clean cubic TaN(100) in a distorted geometry, surface Ta atom (bonded to 5 N, and to O of the adsorbate; 0.5 Å below the adsorbate-free surface's top heavy atom) beside reacted acetic acid (split into C2H3O (on Ta) and OH (on Ta)), adsorbate coverage of 0.65 per nm² by PBEsol ΔSCF on r2SCAN+rVV10 geometries (remark: its lab check passed, but had no case like this; the thin slab distorts; the surface is metastable, as it has a lower form; the slab is probably too thin, so it may be 0.4 eV off; its calibration, in a metal, may not carry over; other products may be lower) => core-level Ta 4f7/2 binding energy (from the Fermi level, calibrated to one measured line) 24.17 eV